Calculated properties

PET-OMAD-S (machine-learned potential) gives alpha-Mg2V2O7 (-3% strain along [010], no Poisson relaxation) (remark: without LO-TO splitting) a top optical phonon of 996 cm⁻¹. PET-MAD-S 1.6 (machine-learned potential) gives CdScRhPt (F-43m) (remark: without LO-TO splitting) a top optical phonon of 220 cm⁻¹. r²SCAN+D3(BJ) gives C14H22CuN4 (P-1) (at 1 GPa) (remark: without LO-TO splitting) a top optical phonon of 3534 cm⁻¹. MACE-MPA-0 (machine-learned potential) predicts that LaPd2Zn2 (I4/mmm) (remark: without LO-TO splitting) has a top optical phonon of 164 cm⁻¹. DFT-PBEsol predicts that LiNbRhTl (F-43m) (remark: without LO-TO splitting) has a top optical phonon of 402 cm⁻¹. rVV10 gives C7H12Cl6N6O6 (C2) (remark: without LO-TO splitting) a top optical phonon of 3595 cm⁻¹. MACE-MPA-0 (machine-learned potential) predicts that Pb2Sn2CdS5 (R3m) (remark: without LO-TO splitting) has a top optical phonon of 232 cm⁻¹. SevenNet-l3i5 (machine-learned potential) predicts that LaYAg3Zn (Cm) (remark: without LO-TO splitting) has a top optical phonon of 158 cm⁻¹. PET-OMat-S (machine-learned potential) predicts that CoRh3P4S4 (R3) (remark: without LO-TO splitting) has a top optical phonon of 453 cm⁻¹. MACE-MPA-0 (machine-learned potential) gives PbB2O4 (Cccm) (remark: without LO-TO splitting) a top optical phonon of 1065 cm⁻¹. PET-OMat-S (machine-learned potential) predicts that Cr3Hf4 (I4/mmm) (remark: without LO-TO splitting) has a top optical phonon of 254 cm⁻¹. r²SCAN+D3(BJ) predicts that C10H10Cl4N2Pt (C2/m) (at 6 GPa) (remark: without LO-TO splitting) has a top optical phonon of 3286 cm⁻¹. DFT-PBEsol gives Au7Co (Fm-3m) (remark: not the ground state; without LO-TO splitting) a top optical phonon of 170 cm⁻¹. MACE-MPA-0 (machine-learned potential) predicts that Ag8Pb (I4/mmm) (remark: without LO-TO splitting) has a top optical phonon of 126 cm⁻¹. DFT-r2SCAN gives Ti2WP2 (P4/mbm) (remark: without LO-TO splitting) a top optical phonon of 407 cm⁻¹. MACE-MPA-0 (machine-learned potential) predicts that Si3C2Sn (P3m1) (remark: without LO-TO splitting) has a top optical phonon of 712 cm⁻¹.